crystal & space group & system & method & remark & result & observed \\
\hline
(111)-oriented fcc Sn surface & - & film thickness 11.2 Å & DFT-PBE & - & WF 4.13 eV & Sn (I41/amd): work function 4.4 eV (W0 in W = W0 + alpha T, extrapolated to 0 K, thermionic emission) \\
PbMgSeTe & No. 160 & neutral lithium in an interstitial position, 28-site supercell, all Δμ = 0 relative to the elemental phases & DFT (LDA) & doubtful: it includes the strain energy of another functional's geometry & formation enthalpy -0.46 eV & - \\
Mg2Pb & Fm-3m & (110) surface, 14.7 Å film & DFT-r2SCAN & - & CBM depth below vacuum 3.70 eV & - \\
orthorhombic BaH2 & - & strontium incorporated on the barium sublattice, site fraction 1/8 & rev-vdW-DF2 & - & substitutional energy -0.03 eV & - \\